Simulation summary

| Crystal | Symmetry | Theory | Result |
|---|---|---|---|
| Ni2InAs | Pbcm | r²SCAN | field gradient Vzz (In) -8.16 ×10²¹ V/m²; field gradient's asymmetry (In) 0.23; quadrupole coupling size (In) 152 MHz; highest NQR line (In) 25.3 MHz; field gradient Vzz (As) -5.39 ×10²¹ V/m²; field gradient's asymmetry (As) 0.44 |
| TlZnRhF6 | Imma | r²SCAN | field gradient Vzz (Rh) 4.36 ×10²¹ V/m²; field gradient's asymmetry (Rh) 0.21 |
| Cu2HgSiTe2Se2 | C2 | r²SCAN+rVV10 | field gradient Vzz (Te) 36.0 ×10²¹ V/m²; field gradient's asymmetry (Te) 0.73; field gradient Vzz (Se) 21.7 ×10²¹ V/m²; field gradient's asymmetry (Se) 0.55 |
| YTiRh2 | P4/mmm | r²SCAN | field gradient Vzz (Rh) -1.94 ×10²¹ V/m²; field gradient's asymmetry (Rh) 0.00 |
| Cu2RhSe4 | P2/m | r²SCAN | field gradient Vzz (Cu) 4.53 ×10²¹ V/m²; field gradient's asymmetry (Cu) 0.26; quadrupole coupling size (Cu) 24.1 MHz; highest NQR line (Cu) 12.2 MHz; field gradient Vzz (Rh) -1.82 ×10²¹ V/m²; field gradient's asymmetry (Rh) 0.55 |
| C16H16BrNO4 | Cc | r²SCAN+rVV10 | field gradient Vzz (N) -6.69 ×10²¹ V/m²; field gradient's asymmetry (N) 0.44; quadrupole coupling size (N) 3.31 MHz; highest NQR line (N) 2.84 MHz; field gradient Vzz (Br) 74.7 ×10²¹ V/m²; field gradient's asymmetry (Br) 0.08 |
| Ca3Ni2In5 | P4/mbm | r²SCAN | field gradient Vzz (Ni) 2.87 ×10²¹ V/m²; field gradient's asymmetry (Ni) 0.10; quadrupole coupling size (Ni) 11.3 MHz; highest NQR line (Ni) 5.64 MHz |
| Ba3SrNi | Pm-3m | r²SCAN | field gradient Vzz (Ba) -5.37 ×10²¹ V/m²; field gradient's asymmetry (Ba) 0.00; quadrupole coupling size (Ba) 30.7 MHz; highest NQR line (Ba) 15.3 MHz; field gradient Vzz (Sr) 0.00 ×10²¹ V/m²; field gradient Vzz (Ni) 0.00 ×10²¹ V/m² |
| BaAg2Hg2O4 | P4/nbm | r²SCAN | field gradient Vzz (O) -11.1 ×10²¹ V/m²; field gradient's asymmetry (O) 0.91; quadrupole coupling size (O) 6.85 MHz; highest NQR line (O) 1.84 MHz |
| La2MgPt6B | R-3m | r²SCAN | field gradient Vzz (La) 5.39 ×10²¹ V/m²; field gradient's asymmetry (La) 0.00; quadrupole coupling size (La) 26.8 MHz; highest NQR line (La) 5.75 MHz; field gradient Vzz (Mg) -3.86 ×10²¹ V/m²; field gradient's asymmetry (Mg) 0.00 |
| CaCr2O7 | P21 | r²SCAN | field gradient Vzz (Ca) 2.29 ×10²¹ V/m²; field gradient's asymmetry (Ca) 0.77; quadrupole coupling size (Ca) 2.26 MHz; highest NQR line (Ca) 0.454 MHz |
| C30H32N2O8 | P-1 | r²SCAN+rVV10 | field gradient Vzz (N) 3.42 ×10²¹ V/m²; field gradient's asymmetry (N) 0.98; quadrupole coupling size (N) 1.69 MHz; highest NQR line (N) 1.68 MHz |
| CsK2Mn3(P2O7)2Cl | P2/c | r²SCAN+U | field gradient Vzz (Cs) 8.86 ×10²¹ V/m²; field gradient's asymmetry (Cs) 0.41; quadrupole coupling size (Cs) 0.735 MHz; highest NQR line (Cs) 0.155 MHz; field gradient Vzz (K) -1.71 ×10²¹ V/m²; field gradient's asymmetry (K) 0.74 |
| Ca4MgZnIn2 | R-3m | r²SCAN | field gradient Vzz (Mg) -0.13 ×10²¹ V/m²; field gradient's asymmetry (Mg) 0.00; quadrupole coupling size (Mg) 0.639 MHz; highest NQR line (Mg) 0.192 MHz; field gradient Vzz (Zn) 0.72 ×10²¹ V/m²; field gradient's asymmetry (Zn) 0.00 |
| Pd4Pt2B | Fddd | r²SCAN | field gradient Vzz (Pd) 3.50 ×10²¹ V/m²; field gradient's asymmetry (Pd) 0.12; quadrupole coupling size (Pd) 55.8 MHz; highest NQR line (Pd) 16.7 MHz; field gradient Vzz (B) -0.67 ×10²¹ V/m²; field gradient's asymmetry (B) 0.07 |
| KLiCrCl6 | C2 | r²SCAN+U+rVV10 | field gradient Vzz (K) -1.22 ×10²¹ V/m²; field gradient's asymmetry (K) 0.02; quadrupole coupling size (K) 1.78 MHz; highest NQR line (K) 0.888 MHz; field gradient Vzz (Li) -0.024 ×10²¹ V/m²; field gradient's asymmetry (Li) 0.11 |
| C3H5BrN2O | P21/c | r²SCAN+rVV10 | field gradient Vzz (O) 25.8 ×10²¹ V/m²; field gradient's asymmetry (O) 0.73; quadrupole coupling size (O) 16.0 MHz; highest NQR line (O) 4.42 MHz; field gradient Vzz (Br) 9.51 ×10²¹ V/m²; field gradient's asymmetry (Br) 0.36 |
| MnRhPdSn | I-4m2 | r²SCAN | field gradient Vzz (Pd) -1.84 ×10²¹ V/m²; field gradient's asymmetry (Pd) 0.44; quadrupole coupling size (Pd) 29.4 MHz; highest NQR line (Pd) 8.52 MHz; field gradient Vzz (Sn) 1.23 ×10²¹ V/m²; field gradient's asymmetry (Sn) 0.00 |
| Sc4MgIr3 | R-3m | r²SCAN | field gradient Vzz (Mg) -0.35 ×10²¹ V/m²; field gradient's asymmetry (Mg) 0.00; quadrupole coupling size (Mg) 1.70 MHz; highest NQR line (Mg) 0.509 MHz |
| CsKMoBr6 | P312 | r²SCAN+U+rVV10 | field gradient Vzz (Br) 28.3 ×10²¹ V/m²; field gradient's asymmetry (Br) 0.23; quadrupole coupling size (Br) 211 MHz; highest NQR line (Br) 106 MHz |
| KHf2N3 | Cmcm | r²SCAN | field gradient Vzz (K) 3.53 ×10²¹ V/m²; field gradient's asymmetry (K) 0.61; quadrupole coupling size (K) 5.15 MHz; highest NQR line (K) 2.73 MHz; field gradient Vzz (Hf) -7.87 ×10²¹ V/m²; field gradient's asymmetry (Hf) 0.07 |
| Ca2Pd2P | C2/c | r²SCAN | field gradient Vzz (Ca) 2.19 ×10²¹ V/m²; field gradient's asymmetry (Ca) 0.95; quadrupole coupling size (Ca) 2.16 MHz; highest NQR line (Ca) 0.418 MHz; field gradient Vzz (P) 4.51 ×10²¹ V/m²; field gradient's asymmetry (P) 0.15 |
| KZnPuS3 | Cmcm | r²SCAN+rVV10 | field gradient Vzz (K) 0.22 ×10²¹ V/m²; field gradient's asymmetry (K) 0.78; quadrupole coupling size (K) 0.314 MHz; highest NQR line (K) 0.172 MHz; field gradient Vzz (Zn) -4.66 ×10²¹ V/m²; field gradient's asymmetry (Zn) 0.15 |
| Ta4CrSi3 | I4/mcm | r²SCAN | field gradient Vzz (Ta) 9.05 ×10²¹ V/m²; field gradient's asymmetry (Ta) 0.59; quadrupole coupling size (Ta) 694 MHz; highest NQR line (Ta) 143 MHz; field gradient Vzz (Cr) -2.79 ×10²¹ V/m²; field gradient's asymmetry (Cr) 0.00 |